Computed values

| crystal | space group | functional | density of states within about 0.2 eV of the Fermi level [states/eV per atom] |
|---|---|---|---|
| TiZr5 | C2/m | DFT-r2SCAN | 1.671 |
| CaRhSiN | P4/nmm | HISS+SOC | 0.115 |